- Gd-doped wurtzite GaN with Gd on 16.7% of cation sites, stress-free, one quasi-random Ga40Gd8N48 cell: DFT-LDA (remark: the same calculation in r2SCAN+rVV10 missed its lab check) ion-clamped dielectric constant perpendicular to c 6.26, ε∞ (E ∥ c) 6.36
- one titanium atom incorporated in delta-phase Ni2Si at the silicon lattice site 0.6 Å below the (100) surface terminated by nickel, axes b < a < c: BEEF-vdW on rescaled rev-vdW-DF2 geometries (remark: the same calculation in rev-vdW-DF2 missed its lab check on pure metals; the clean slab may be magnetic) formation energy of substitutional Ti on the Si site (referenced to the elemental solids) 0.87 eV
- a-SiN:H ([H] = 20 at.%, cell composition Si44N62H26), reaction Si-N + H2S → Si-SH + H-N of one molecule with one Si-N bond, at one 1.75 Å bond picked as typical, with the attacked Si bonded to 4 N, and the leaving N to 3 Si at angles of 112° and 124° to the bond, in the product: r2SCAN+rVV10 (remark: the glass is a bond-switching model; other bonds change too; the attacked bond doesn't fully break) Bader charge on the attacked Si atom 3.01 e, net Bader charge on the departing N -1.97 e, QTAIM charge of the molecule's S atom -0.62 e, partial charge (Bader) on the transferred H 0.43 e
- ionizing electron–molecule collision e + Ir(NH3) → NH3 + Ir⁺ + 2e in the gas phase: r2SCAN-D4//ωB97X-D3(BJ) (remark: not checked against measurements; a ground state's spin is unsure) thermochemical onset at 0 K 9.87 eV
- bare ruthenium(0001), reaction MoCl5 → MoCl4* + Cl* at a full inhibitor layer of bis(dimethylamino)dimethylsilane (bound by SiMe2(NMe2)2 → SiC6H17N2* + ½ H2; 1.9 per nm²), less one molecule per cell,, 1.57 nm² cell, gas at 10 Pa: transition-state theory on r2SCAN+rVV10 (remark: not checked against measurements; the product can fall back, so it assumes a further step that takes 1 s; with estimated vibrations) log10 of the net turnover frequency in s⁻¹ at 250 °C, neglecting competing reactions 2.4, log10 of the net turnover frequency in s⁻¹ at 400 °C, neglecting competing reactions 2.0, log10 of the net turnover frequency in s⁻¹ at 550 °C, neglecting competing reactions 1.8
- beryllium–osmium neutral-atom pair in isolation, lowest electronic state found, head-on collision, by centre-of-mass energy: scalar-relativistic ωB97M-V (remark: not checked against measurements; lacks spin-orbit coupling, which matters here) turning-point distance for a collision energy of 1 eV 1.535 Å, turning-point distance for a collision energy of 3 eV 1.439 Å, turning-point distance for a collision energy of 10 eV 1.260 Å, turning-point distance for a collision energy of 30 eV 1.034 Å, turning-point distance for a collision energy of 100 eV 0.789 Å
- α-quartz SiO2(10-10) with 7.6 vicinal silanols per nm², band of the Si-O stretch of OH bonded to Si (mixed with the motion of the slab's own bonds; the higher in wavenumber of 2 such; 5 modes per cell), 1.3 nm² cell: DFT (PBEsol) (remark: not checked against measurements) IIR per cell (E ⊥ surface) 430 km/mol
- decomposition of adsorbed Ti(CH3)(NH3)Cl3 to adsorbed Ti(NH3)Cl3 and adsorbed CH3 on N/Ti-terminated TiN(100): harmonic transition-state theory on RPBE//rev-vdW-DF2 lg(k_fwd/s⁻¹) at 200 °C -0.6, lg(k_fwd/s⁻¹) at 300 °C 1.8, lg(k_fwd/s⁻¹) at 400 °C 3.4, log10 of the reverse rate constant in s⁻¹ at 300 °C, per site at unit coverages 5.9
- gallium–rhenium neutral-atom pair in isolation, lowest electronic state found, relative to the separate atoms: scalar-relativistic LDA (remark: not checked against measurements; lacks spin-orbit coupling, which matters here) energy relative to the separated atoms at R = 1 Å 168.0 eV, energy relative to the separated atoms at R = 1.1 Å 104.9 eV, energy relative to the separated atoms at R = 1.2 Å 66.31 eV, energy relative to the separated atoms at R = 1.3 Å 42.09 eV, energy relative to the separated atoms at R = 1.4 Å 26.54 eV, energy relative to the separated atoms at R = 1.5 Å 16.19 eV
- O vacancy in the near-interface region of amorphous Al2O3 on (001)-oriented bixbyite In2O3, 0.0 Å into the bixbyite In2O3 from interface 1: HISS (remark: one site in one model; a metastable level in HSE06; the same calculation in HSE06 missed its lab check) (+2/+1) charge-transition level measured from the valence-band top of bixbyite In2O3 3.29 eV, (+1/0) charge-transition level measured from the valence-band top of bixbyite In2O3 2.54 eV
- a-Al2O3 (7.2 OH/nm²), reaction O-H* + Mo(NtBu)2(NMe2)2 → O-Mo(NtBu)2(NMe2)* + HNMe2 (Mo(NtBu)2(NMe2)2 = bis(tert-butylimido)bis(dimethylamido)molybdenum) at a full inhibitor layer of acetylacetone (enol) (bound by Hacac + OH* → C5H7O2* + H2O; 3.6 per nm²), less one molecule per cell,, 1.11 nm² cell: rev-vdW-DF2//r2SCAN+rVV10 (remark: not checked against measurements; a lower path may exist; crowded by its periodic images; one patch of a glass that a learned potential made; the slab has a lower form) reaction barrier from the adsorbed state 2.05 eV
- CH3CH(CH2)CH3/Al3Sc(111), Al/Sc-terminated surface, 1.16 nm² cell: RPBE//rev-vdW-DF2 (remark: not checked against measurements; the surface itself rearranges; a forced packing, past saturation) E_f per adsorbate at 6.0 nm⁻² (average, referenced to CH4(g) and H2(g)) 4.83 eV
- bare GaN(10-10) surface, surface N atom (bonded to 3 Ga, and to Hf of the adsorbate; 0.1 Å above the adsorbate-free surface's top heavy atom; one of 2 alike) beside the adsorbed product of the step HfCl4 → HfCl3* + Cl*, coverage 1.01 per nm²: r2SCAN+rVV10 (remark: the product may have lower forms) min. N-Ga bond distance 1.96 Å, largest bond length d(N–Ga) 2.01 Å, N–Hf bond length to the adsorbate 2.12 Å
- gaseous Au(PF3), name: (trifluorophosphine)gold: binary-encounter-Bethe (BEB) theory on Hartree-Fock orbitals with an ωB97M-V threshold (remark: not checked against measurements; Hartree-Fock's electronic state may differ from DFT's) total electron ionization (EI) cross-section maximum 10.5 Å², electron ionization (EI) cross-section peak energy 94 eV
- Si(111), with one OH on each top Si atom, recoil ejection of Si(OH) from the surface, kick along the outward normal to the group Si(OH) as a whole, which has 3 Si-Si bonds to the surface and whose Si lies 2.15 Å below the highest atom, 1.15 nm² cell at 0 K: r2SCAN meta-GGA mean length of its Si-Si bonds to the surface (before the kick) 2.35 Å, Si-O bond length within the group (before the kick) 1.67 Å, O-H bond length within the group (before the kick) 0.97 Å, summed Bader atomic charges of the moiety before the momentum kick 0.02 e
- cleavage of the bond between Ti and the CH3C(CH2)CH3 ligand in Ti(CH3C(CH2)CH3)(CH3)Cl2* giving Ti(CH3)Cl2* and CH3C(CH2)CH3* on Al-terminated γ-TiAl(110): harmonic transition-state theory on optB88-vdW//rev-vdW-DF2 (remark: the same calculation in rev-vdW-DF2 missed its lab check on barriers; no saddle, as the path falls straight to the products) lg(k_fwd/s⁻¹) at 200 °C 12.8, lg(k_fwd/s⁻¹) at 300 °C 13.1, lg(k_fwd/s⁻¹) at 400 °C 13.1, log10 of the reverse rate constant in s⁻¹ at 300 °C, per site at unit coverages 10.6